Computed values

compound & space group & method & density of states within about 0.4 eV of the Fermi level [states/eV per atom] \\
\hline
Sn$_2$VTi$_5$O$_2$ & No. 38 & PBEsol & 0.762 \\
Ga$_5$InAg & No. 123 & r2SCAN+SOC & 0.339 \\